{"formula": "GaAl2N3", "sg": "P3m1", "xc": "DFT (LDA)", "energy of formation [eV/atom]": -1.44}
{"formula": "Ti₂VC₃", "sg": "I4/mmm", "xc": "DFT-PBE", "remark": "doubtful: it includes the strain energy of another functional's geometry", "energy of formation [eV/atom]": -0.72}
{"formula": "K₂PtBr₄", "sg": "P4/mmm", "xc": "DFT (LDA)", "energy of formation [eV/atom]": -1.37, "experiment": "formation enthalpy = -923.4 kJ/mol, or -1.367 eV/atom"}
{"formula": "MgZnTe2", "sg": "R3m", "xc": "LAK", "energy of formation [eV/atom]": -0.78}
{"formula": "Pd₂GeSi", "sg": "P4/mmm", "xc": "PET-OMat-S (machine-learned potential)", "energy of formation [eV/atom]": -0.32}
{"formula": "Pd₃Cu₃Sn₂", "sg": "P6̄m2", "xc": "AM05", "energy of formation [eV/atom]": -0.30}
{"formula": "Ta₃W₃Al₂", "sg": "R32", "xc": "DFT-PBEsol", "energy of formation [eV/atom]": -0.11}
{"formula": "ZrTiC2", "sg": "P4/mmm", "case": "1 + 1 superlattice", "xc": "DFT-PBEsol", "energy of formation [eV/atom]": -0.83}
{"formula": "TaNbSi", "sg": "P3m1", "xc": "PW91", "energy of formation [eV/atom]": -0.04}
{"formula": "NbAgCuAl", "sg": "P4mm", "xc": "DFT-PBE", "energy of formation [eV/atom]": -0.11}
{"formula": "AgPdSn₂", "sg": "P3̄m1", "xc": "DFT-PBE", "energy of formation [eV/atom]": -0.24}
{"formula": "IrCu₂Al₃", "sg": "P4/mmm", "xc": "DFT-PBEsol", "energy of formation [eV/atom]": -0.44}
{"formula": "InW₃", "sg": "Fm3̄m", "xc": "DFT-r2SCAN", "energy of formation [eV/atom]": 0.57}
{"formula": "NaAlGe", "sg": "P4/nmm", "xc": "revPBE+D3(BJ)", "remark": "doubtful: it includes the strain energy of another functional's geometry", "energy of formation [eV/atom]": -0.17}
{"formula": "HfRuTi2N4", "sg": "P4mm", "xc": "DFT-PBEsol", "energy of formation [eV/atom]": -1.28}
{"formula": "InAlNSb", "sg": "R3m", "xc": "DFT-PBE", "energy of formation [eV/atom]": 0.02}